| Formula | Space group | Case | Method | Remark | Result |
|---|---|---|---|---|---|
| PbFe2Ca3O9 | P-3m1 | on the lattice of Ba3Fe2PbO9 | LDA | - | DOS near EF (about ±0.4 eV) 0.342 states/eV per atom; spin polarization around the Fermi energy -31.08 %; largest single-site spin moment (m_max) 2.769 Bohr magnetons |
| CoIr3 | Pm-3m | on the lattice of Ir3Rh | PET-OMat-S (machine-learned potential) | without LO-TO splitting | highest optical phonon frequency at Γ 148 cm⁻¹ |
| TiSrLi2O4 | I-42m | - | PBEsol | - | formation energy -2.78 eV per atom |
| tungsten(IV) oxide (WO2) | Fm-3m | +0.5% biaxial strain in the (001) plane | HSE06 | - | lowest Γ-point phonon frequency excluding acoustic modes (imaginary reported as negative) -193.7 cm⁻¹ |
| Zn2NbTi3 | P4/mmm | - | PBEsol | - | product of resistivity and electron mean free path in the ab plane 7.446 10⁻¹⁶ Ω m²; c-axis resistivity–mean free path product 21.12 10⁻¹⁶ Ω m²; Voigt-Reuss-Hill Poisson ratio ν_VRH 0.361 |
| AgCeGe | P63mc | - | HISS | - | calculated energy band gap 0.00 eV |
| GaW6Ti | Amm2 | - | rMS-RPBEl | doubtful: the average over energy may be far from the value at the Fermi level itself, and can even change the other way | DOS near EF (about ±0.2 eV) 0.701 states/eV per atom |
| Au5PtCr2 | I4/mmm | - | PBEsol | - | magnetic moment per atom 1.09 μ_B/atom |